With DFT-r2SCAN, we obtain for TiVNi2Si3Ge [C2/m] a density of states N(E) averaged over approximately EF ± 0.4 eV of 0.566 states/eV per atom.
As measured, Fe3Al (Fm-3m) has an ordered moment of 2.14 μB (for Fe, Fe I site). Calculations on Fe3Al [I4/mmm] with DFT-r2SCAN yield a density of states N(E) averaged over approximately EF ± 0.4 eV of 0.720 states/eV per atom, a spin polarisation of the electronic states near the Fermi level of -47.52 % and a largest single-site spin moment (m_max) of 2.519 Bohr magnetons.
With LAK, we obtain for nitrogen at the carbon position (next to 1 Si and 3 Ti) in WTiSi3C5 [P3m1, #156] (1 in 20) (remark: doubtful: the cells may differ in a second way, such as a distortion that only some of them made, so their differences needn't come from the stated change) a density of states N(E) averaged over approximately EF ± 0.4 eV of 0.274 states/eV per atom.
With DFT-PBEsol, we obtain for Fe3Pt6MnNi2 [C2/m] (remark: not the ground state) a density of states N(E) averaged over approximately EF ± 0.4 eV of 0.989 states/eV per atom, a spin polarisation of the electronic states near the Fermi level of -35.67 %, a G_Hill of 100.1 GPa, a VRH-averaged elastic modulus E of 261.7 GPa, a frequency of the highest optical mode at Γ in the computed cell of 259.5 cm-1 and a largest single-site spin moment (m_max) of 3.288 Bohr magnetons.
With MS-PBEl, we obtain for a neutral nitrogen interstitial defect in YAg2Si2 [I4/mmm, #139] (25-atom cell) a density of states N(E) averaged over approximately EF ± 0.4 eV of 0.234 states/eV per atom.
With DFT-HSE06, we obtain for indium at the magnesium position in Ca2MgPt4Al3 [P-4m2, #115] (1 in 4) a density of states N(E) averaged over approximately EF ± 0.4 eV of 0.351 states/eV per atom.
Calculations on Co3NiSi8 [C2/m] with DFT-r2SCAN yield a density of states N(E) averaged over approximately EF ± 0.4 eV of 0.255 states/eV per atom.
Calculations on Sb substituting for Si in TaSi2 [P3212] (1 in 18) with DFT-PBEsol yield a density of states N(E) averaged over approximately EF ± 0.4 eV of 0.310 states/eV per atom.
With r2SCAN+SOC, we obtain for Zr4AuSnC2 [P-6m2, #187] a density of states N(E) averaged over approximately EF ± 0.4 eV of 0.487 states/eV per atom.
Calculations on a neutral calcium-on-aluminum antisite in Ca2PtAl3 [R-3m, #166] (24-atom cell) with sX-LDA yield a density of states N(E) averaged over approximately EF ± 0.4 eV of 0.414 states/eV per atom.
With DFT-PBEsol, we obtain for In7As5Sb2 [Immm, #71] a density of states N(E) averaged over approximately EF ± 0.4 eV of 0.517 states/eV per atom.
Calculations on magnesium at the indium position (9-fold site) in Ni2AgIn [P-6m2, #187] (1 in 9) with DFT-PBEsol yield a density of states N(E) averaged over approximately EF ± 0.4 eV of 0.963 states/eV per atom.
With SOGGA, we obtain for Ba2CuGa3Al4 [C222, #21] a density of states N(E) averaged over approximately EF ± 0.4 eV of 0.371 states/eV per atom.
Calculations on the (11-20) facet of TiPo [P63/mmc, #194] (5.6 Å film) with DFT-PBEsol yield a density of states N(E) averaged over approximately EF ± 0.4 eV of 1.126 states/eV per atom.
With r2SCAN+rVV10+SOC, we obtain for antimony at the tin position (next to 2 Bi, 6 Sc and 4 Sn) in Sc2Sn3Bi [I41/amd, #141] (1 in 12) a density of states N(E) averaged over approximately EF ± 0.4 eV of 0.416 states/eV per atom.
With vdW-DF2, we obtain for Ca2Rh2SiGeN2 [P21/m] a density of states N(E) averaged over approximately EF ± 0.4 eV of 0.213 states/eV per atom.
With LDA+SOC, we obtain for a neutral magnesium vacancy in MgRh2In [P4/mmm, #123] (32-atom cell) a density of states N(E) averaged over approximately EF ± 0.4 eV of 0.534 states/eV per atom.
Calculations on aluminum at the iron position in L10 NiFe [P4/mmm, #123] (1 in 16) with DFT-PBEsol yield a density of states N(E) averaged over approximately EF ± 0.4 eV of 0.798 states/eV per atom, a spin polarisation of the electronic states near the Fermi level of -27.89 %, a net magnetic moment of the simulation cell (spin only) of 47.57 Bohr magnetons and a largest single-site spin moment (m_max) of 2.562 Bohr magnetons.
With DFT-PBEsol, we obtain for Pt4Au8GaSn11 [C2, #5] a density of states N(E) averaged over approximately EF ± 0.4 eV of 0.395 states/eV per atom.
Calculations on CoFe [Pm-3m, #221] with DFT-PBEsol (remark: doubtful) yield a density of states N(E) averaged over approximately EF ± 0.4 eV of 0.907 states/eV per atom.
Calculations on ScRh2Pt [P4/mmm, #123] with SCAN+rVV10 yield a density of states N(E) averaged over approximately EF ± 0.4 eV of 0.786 states/eV per atom.
With DFT-r2SCAN, we obtain for a neutral nickel-on-silicon antisite in orthorhombic TiNiSi (24-atom cell) a density of states N(E) averaged over approximately EF ± 0.4 eV of 0.641 states/eV per atom.
With DFT-HSE06, we obtain for oxygen at the nitrogen position in Ba2RhAgN [P4/mmm, #123] (1 in 6) a density of states N(E) averaged over approximately EF ± 0.4 eV of 0.337 states/eV per atom.
With DFT-HSE06, we obtain for the neutral aluminum self-interstitial in BaPtAl6 [P4/mmm, #123] (32-atom cell) a density of states N(E) averaged over approximately EF ± 0.4 eV of 0.253 states/eV per atom.
With r2SCAN+D3(BJ), we obtain for Ti4NbAl11 [P4mm, #99] a density of states N(E) averaged over approximately EF ± 0.4 eV of 0.394 states/eV per atom.
With DFT (LDA), we obtain for NiAs-type AlAs [P63/mmc, #194] a density of states N(E) averaged over approximately EF ± 0.4 eV of 0.216 states/eV per atom.
Calculations on a neutral yttrium-on-iridium antisite in Y2IrRh [P4/mmm, #123] (32-atom cell) with r2SCAN+SOC yield a density of states N(E) averaged over approximately EF ± 0.4 eV of 0.447 states/eV per atom.
With DFT-HSE06, we obtain for LaRh2P2 [I4/mmm, #139] a density of states N(E) averaged over approximately EF ± 0.4 eV of 0.296 states/eV per atom.
With DFT (LDA), we obtain for gold at the palladium position in SrPd4Bi2 [I4/mcm, #140] (12.5% Au) a density of states N(E) averaged over approximately EF ± 0.4 eV of 0.488 states/eV per atom.
With r2SCAN+rVV10+SOC, we obtain for a neutral selenium-on-iridium antisite in La8Ir3Te4Se [R-3m, #166] (32-atom cell) a density of states N(E) averaged over approximately EF ± 0.4 eV of 0.622 states/eV per atom.
With r2SCAN+D3(BJ), we obtain for sulfur at the oxygen position (next to 2 Al and 1 Pt) in PtAlO4 [I41md, #109] (1 in 16) a density of states N(E) averaged over approximately EF ± 0.4 eV of 0.414 states/eV per atom.
Calculations on Os substituting for Fe (next to 3 Co, 7 Fe and 4 Ga) in Fe4CoGa2 [R-3m] (1 in 16) with DFT-r2SCAN yield a density of states N(E) averaged over approximately EF ± 0.4 eV of 0.611 states/eV per atom, a spin polarisation of the electronic states near the Fermi level of -39.54 % and a largest single-site spin moment (m_max) of 2.749 Bohr magnetons.